DFT results

* cubic double perovskite Ba₂YBiO₆: hybrid DFT (HSE06) computed band gap 3.9 eV
* K1 Na1 Te1 (P6₃/mmc): r2SCAN+rVV10 net moment 0.0 μB/atom
* Cd1 Li1 Na1 Se2 (P3m1): DFT (r2SCAN) static permittivity 10
* cesium hexafluorogermanate (P-3m1): DFT (r2SCAN) static permittivity 6
* Ag2 K1 Se4 Ta1 (Ama2): r2SCAN+rVV10 volume 29 Å³/atom
* Hg1 Ni1 (R-3m): DFT (r2SCAN) energy of formation 0.3 eV/atom
* hcp magnesium (P6₃/mmc): phonons alone in r2SCAN, at 300 K mean free path of electrons at 300 K in r2SCAN 26.9 nm
* Cd1 Li2 P2 Zn1 (R3m): DFT (r2SCAN) density 4.09 g/cm³, energy above competing phases 17 meV/atom, cohesive energy 2.68 eV/atom